Simulation summary

1. Ag2 Al2 La1 in I4/mmm, tetragonal: HSE06 (remark: without LO-TO splitting) highest zone-center phonon 339 cm-1